{"formula": "tetragonal Fe2PtPd", "sg": "P4/mmm", "case": "+2.4% (001) biaxial strain, out-of-plane dimension fixed", "xc": "SevenNet-l3i5 (machine-learned potential)", "remark": "without LO-TO splitting", "maximum zone-center phonon frequency (no LO-TO splitting) [cm⁻¹]": 197}
{"formula": "tetragonal GaAl4As5", "sg": "I-4m2", "xc": "TASK", "hole effective mass (harmonic mean over directions) [m_0]": 0.278}
{"formula": "GaB2AlN3As", "sg": "Pm", "xc": "DFT-LDA", "remark": "doubtful: the gap is so narrow that the bands may be crossed or inverted", "calculated band gap [eV]": 0.1}
{"formula": "orthorhombic H5NBr2", "sg": "Imm2", "case": "at 4 gigapascals", "xc": "rVV10", "calculated minimum direct band gap [eV]": 4.477}
{"formula": "hexagonal Sc5In", "sg": "P-62m", "xc": "PET-OMat-S (machine-learned potential)", "lowest Γ-point phonon frequency excluding acoustic modes (imaginary reported as negative) [cm⁻¹]": 99.36}
{"formula": "Ca2VAsO7", "sg": "Cm", "case": "+0.5% uniaxial strain along [100]", "xc": "GGA-PBEsol", "remark": "without LO-TO splitting", "maximum zone-center phonon frequency (no LO-TO splitting) [cm⁻¹]": 912}
{"formula": "cubic Sr3InO", "sg": "Pm-3m", "case": "using the Ba3InO cell parameters", "xc": "WC", "N(E) within ~0.2 eV of E_F [states/eV per atom]": 0.867}
{"formula": "Hf2InC", "sg": "R3m", "xc": "r2SCAN meta-GGA", "atomic volume [A^3/atom]": 18}
{"formula": "orthorhombic CaMgS2", "sg": "Cmcm", "xc": "PET-OMat-S (machine-learned potential)", "atomic volume [A^3/atom]": 23}
{"formula": "La2MgCd", "sg": "P4/mmm", "xc": "TM", "calculated band gap [eV]": 0.0}
{"formula": "trigonal SrAg2Te2", "sg": "P-3m1", "xc": "SCAN", "electron band mass [m_0]": 0.12}
{"formula": "tetragonal Li7O2Cl3", "sg": "I4/mmm", "xc": "WC", "remark": "doubtful", "hole effective mass (harmonic mean over directions) [m_0]": 1.637}
{"formula": "orthorhombic NiGe2 (nickel digermanide)", "sg": "Pnnm", "case": "using the PtGe2 cell parameters", "xc": "r2SCAN meta-GGA", "N(E) within ~0.2 eV of E_F [states/eV per atom]": 0.479, "Drude ħω_p (rms average over x, y and z) [eV]": 5.453, "bulk resistivity × MFP, directional mean [10⁻¹⁶ Ω m²]": 11.19}
{"formula": "hexagonal CdWN2", "sg": "P6_3/mmc", "xc": "DFT-LDA", "remark": "doubtful: it includes the strain energy of another functional's geometry", "formation energy [eV/atom]": -0.6}
{"formula": "rhombohedral Y3Ag3ZrTe8", "sg": "R-3m", "xc": "r2SCAN meta-GGA", "atomic volume [A^3/atom]": 31}
{"formula": "monoclinic Y2H2O2SeS", "sg": "Pm", "case": "using the In2H2O2SeS cell parameters", "xc": "GGA-PBEsol", "static relative permittivity": 10}